r2SCAN meta-GGA gives a dilute Ga impurity in orthorhombic copper germanium selenide in Imm2, orthorhombic (remark: it replaces Ge) a ΔH_sol at saturation of 0.00 eV and a volume difference relative to the pure host of -2.7 Å³ per solute atom.
r2SCAN meta-GGA gives a dilute Mg solute in YSi2 in P6/mmm (remark: it replaces Si) a ΔH_sol at saturation of 0.40 eV, a volume difference relative to the pure host of 10.2 Å³ per solute atom and a strongest solute–vacancy binding energy among neighboring sites of 0.02 eV.
r2SCAN meta-GGA gives a dilute Sb solute in rock-salt TiN in Fm-3m (remark: it replaces Ti) a ΔH_sol at saturation of 5.47 eV and a volume difference relative to the pure host of 8.0 Å³ per solute atom.
r2SCAN meta-GGA predicts that a dilute Ta impurity in nickel disilicide in Fm-3m, cubic (remark: it replaces Si) has a ΔH_sol at saturation of 1.85 eV, a volume difference relative to the pure host of 7.9 Å³ per solute atom and a strongest solute–vacancy binding energy among neighboring sites of -0.38 eV.
r2SCAN meta-GGA predicts that a dilute Zn impurity in WC-type tantalum(III) nitride (remark: it replaces Ta) has a ΔH_sol at saturation of 2.74 eV and a volume difference relative to the pure host of -0.6 Å³ per solute atom.
r2SCAN meta-GGA predicts that a dilute O solute on N's site in antiperovskite Mn3CuN in Pm-3m has a ΔH_sol at saturation of 1.19 eV and a volume difference relative to the pure host of 1.4 Å³ per solute atom.
r²SCAN+rVV10 gives a dilute La impurity in ordered InSb0.25As0.75 in P-43m, cubic (remark: it replaces In) a ΔH_sol at saturation of 1.77 eV and a volume difference relative to the pure host of 9.2 Å³ per solute atom.
r2SCAN meta-GGA predicts that a dilute Al impurity in anti-CdI2-type dititanium monoxide (remark: it replaces Ti) has a ΔH_sol at saturation of 1.35 eV and a volume difference relative to the pure host of -1.6 Å³ per solute atom.
r2SCAN meta-GGA predicts that a dilute Sn impurity in Ce-Rh-Al compound CeRhAl in Pnma, orthorhombic (remark: it replaces Al) has a ΔH_sol at saturation of 0.22 eV and a volume difference relative to the pure host of 7.5 Å³ per solute atom.
r2SCAN meta-GGA predicts that a dilute Si impurity in V3GeN in Cmcm, orthorhombic (remark: it replaces Ge) has a ΔH_sol at saturation of 0.10 eV and a volume difference relative to the pure host of -2.0 Å³ per solute atom.
r2SCAN meta-GGA predicts that a dilute P impurity in beta-Mn-type Mo3Al2C (remark: it replaces C) has a ΔH_sol at saturation of 0.90 eV and a volume difference relative to the pure host of 13.3 Å³ per solute atom.
r2SCAN meta-GGA gives a dilute Cu impurity in zirconium zinc nitride (Zr3Zn3N) in Fd-3m, cubic (remark: it replaces Zn) a ΔH_sol at saturation of -0.03 eV and a volume difference relative to the pure host of -2.1 Å³ per solute atom.
r2SCAN meta-GGA predicts that a dilute Cu impurity in Au-Sn compound AuSn2 in Pbca, orthorhombic (remark: it replaces Au) has a ΔH_sol at saturation of 0.44 eV and a volume difference relative to the pure host of -7.5 Å³ per solute atom.
r2SCAN meta-GGA gives a dilute Cu impurity in niobium aluminum carbide (Nb3Al2C) in P4_132, cubic (remark: it replaces Al) a ΔH_sol at saturation of 0.25 eV and a volume difference relative to the pure host of -2.1 Å³ per solute atom.
r2SCAN meta-GGA predicts that a dilute Ir impurity in ScB9N in R-3m, rhombohedral (remark: it replaces Sc) has a ΔH_sol at saturation of 2.54 eV and a volume difference relative to the pure host of 0.7 Å³ per solute atom.
r2SCAN meta-GGA predicts that a dilute V impurity in lautite (CuAsS) (remark: it replaces Cu) has a ΔH_sol at saturation of 3.05 eV, a volume difference relative to the pure host of 6.2 Å³ per solute atom and a magnetic moment of the solute atom of 2.1 μ_B.